First-principles data

CrBi₃As (space group P1̄) / r2SCAN+rVV10 / ΔHf: -0.08 eV per atom